{"compound": "magnesium germanium nitride (MgGeN₂)", "space_group": "R3m", "system": "(112̄0) slab, slab thickness = 9.6 Å", "method": "PBEsol", "ionization potential (IP) [eV]": 4.9}